Calculated properties

Calculations on TaNb5Mo4 (space group P4/mmm) with DFT (r2SCAN) yield a heat of formation of -0.11 eV atom⁻¹.
Calculations on K3NpO2F5 (space group I41/amd, #141) with r2SCAN+U yield a heat of formation of -3.16 eV atom⁻¹.
Calculations on MgTi2In4 (space group I4/mmm, #139) with DFT (r2SCAN) yield a heat of formation of -0.15 eV atom⁻¹.
Calculations on Ti5Ga2Sb (space group I4/mcm, #140) with DFT (r2SCAN) yield a heat of formation of -0.51 eV atom⁻¹.
Calculations on Cs4Tc6Se13 (space group C2/c, #15) with r2SCAN+rVV10 yield a heat of formation of -0.88 eV atom⁻¹.
Calculations on K3Tl3MgBr8 (space group R-3m) with r2SCAN+rVV10 yield a heat of formation of -1.48 eV atom⁻¹.
Calculations on Cd4MnSeS4 (space group I-4) with r2SCAN+rVV10 yield a heat of formation of -0.82 eV atom⁻¹.
With DFT (r2SCAN), we obtain for Fe6CoAl (space group P4/mmm) a heat of formation of -0.14 eV atom⁻¹.
With DFT (r2SCAN), we obtain for FeNi2Pd6 (space group P-3, #147) a heat of formation of -0.03 eV atom⁻¹.
With DFT (r2SCAN), we obtain for La3Pd4Pt2Si6 (space group P4mm, #99) a heat of formation of -1.05 eV atom⁻¹.
Calculations on BaCuPaS4 (space group P21/m, #11) with DFT (r2SCAN) yield a heat of formation of -1.71 eV atom⁻¹.
With DFT (r2SCAN), we obtain for Sc4HfAu5 (space group P4/mmm) a heat of formation of -0.77 eV atom⁻¹.